Simulation summary

| formula | case | theory | remark | result |
|---|---|---|---|---|
| Si–O bond cleavage in Si(OH)3-OAl(OH)2(H2O) (aluminum silicate cluster model) by HF in aqueous solution | extra explicit waters: 3, etchant: 1 M, mechanism: associative | LC-ωPBE-D3(BJ)/SMD//B3LYP-D4 | this method missed its lab check; includes the metal's uptake of water; the metal may hold too few waters; forms with a further bridge, which can be much lower, were left out | first transition-state free energy referenced to the reactants at infinite separation (silicon–fluorine bond formation, 25 °C) 27.6 kJ mol⁻¹; relative free energy ΔG of the adduct IM1 at 25 °C (separated reactants taken as zero) 20.1 kJ mol⁻¹ |
| the aqueous cleavage of the Si-N bond of SiF3-N(SiH3)2 (a cluster model of silicon nitride) by HF2⁻ | 1 further explicit water, etchant at 1 mol/L, associative path | PBE0-D3(BJ)/SMD//B3LYP-D4 | this method missed its lab check; no saddle was found, so a constrained structure stands in for it; in ωB97M-V/SMD it lies below a neighboring minimum, so is no barrier from that side; with so few waters the separated reactants lie too high, so the etchant seems too reactive | first transition-state free energy referenced to the reactants at infinite separation (silicon–fluorine bond formation, 25 °C) 35.7 kJ mol⁻¹ |